Sc4AlInN6 [C2] by PET-OMat-S (machine-learned potential) -> bulk modulus B$_{0}$ 194 GPa
Si$_{2}$GeC [P$\bar{4}$m2] by PET-OMat-S (machine-learned potential) -> bulk modulus B$_{0}$ 114 GPa